DFT results

When AlB3N2As2 (P3m1) is calculated with SevenNet-0 (machine-learned potential), the elastic constant C11 is -554.2 GPa, the elastic constant C12 is 933.3 GPa, the elastic constant C13 is 92.72 GPa, the elastic constant C33 is 324.9 GPa and the elastic constant C44 is 9.20 GPa.
We ran GGA-PBE on rhombohedral ordered Ga₀.₅Al₁.₅O₃ (R3, No. 146) and found that its electron effective mass is 0.37 m_e.
When HfZrO4 (P-4m2) (+3% biaxial strain in the (100) plane) is calculated with GGA-PBEsol, the energy relative to the unstrained cell is 15.93 meV/atom and the mean in-plane stress, positive in tension is 7.052 GPa.
We ran PBE+rVV10L on BaSrIn2O5 (Cc) and found that its calculated band gap is 1.0 eV.